DFT results

According to r²SCAN+rVV10, amorphous Ti39Ta37Zr24 oxide (remark: a learned potential made the glass; this method failed its lab check; its conductivities tend to be low) has a κ_AF at 600 K of 1.03 W m-1 K-1.